Computed values

Compound & Symmetry & Case & Functional & Remark & Result \\
\hline
Bi$_{2}$FeZr$_{3}$Hf$_{3}$ & P31m & Na at the Zr position (NaZr), site fraction 1/9 & r²SCAN-L & - & DOS within ~0.4 eV of E$_{F}$ 0.781 states/eV per atom \\
CoHf$_{3}$ & Cmcm & neutral missing Hf atom (VHf) (14-fold site), supercell size: 24 atoms, chemical potential limit: Co-rich & MACE-MPA-0 (machine-learned potential) & - & ΔE$_{f}$ 2.38 eV \\
NiPdY$_{4}$ & C2/c & (001) face, slab thickness = 10.2 Å & DFT (r2SCAN) & - & average nearest-neighbor distance 2.732 Å; distance between the top and bottom atomic planes of the slab 8.707 Å; shortest interatomic distance 2.615 Å \\
ZrHfBa$_{3}$O$_{7}$ & Cmcm & - & DFT (r2SCAN) & - & mean atomic volume 15.9 Å³ per atom \\
SnZnAsSb & Cc & (010) face, slab thickness = 8.6 Å & hybrid DFT (HSE06) & - & calculated energy band gap 0.85 eV \\
C15 ScAl2 & Fd-3m & Y substituting for Sc, 1 in 8 & AM05 & doubtful: it includes the strain energy of another functional's geometry & ΔE$_{sub}$ -0.09 eV \\
Al$_{5}$Sb$_{3}$Te$_{3}$ & Pmm2 & neutral missing Sb atom (VSb) (site 2 of 2), 44-atom simulation cell & DFT (PBEsol) & - & M$_{tot}$ per cell 0.996 μ_B; largest single-site spin moment (m$_{max}$) 0.191 μ_B \\
SnRu$_{2}$U$_{2}$ & P4/mbm & Bi at the Sn position (BiSn), site fraction 1/6 & r²SCAN+SOC & doubtful: it includes the strain energy of another functional's geometry & ΔE$_{sub}$ 0.62 eV \\